Calculated properties

With PET-MAD, Reuss's bound at 300 K, on a structure that the potential relaxed and DFT didn't, we obtain for cubic Pa-Rh-In compound PaRh2In (Fm-3m) a MLIP-predicted bulk modulus (Reuss average) at 300 K of 154 GPa.
With GGA-PBE, we obtain for hexagonal Re-Co compound Re2Co (P6_3/mmc) a formation energy of 0.1 eV/atom.
Calculations on tetragonal lithium radium bromide (LiRaBr3) (I4/mcm) with r2SCAN+rVV10 yield a static dielectric constant ε_0 of 12.
Calculations on TlSeCN (Pbcm) with r²SCAN yield an electronic contribution to the dielectric constant of 4.95.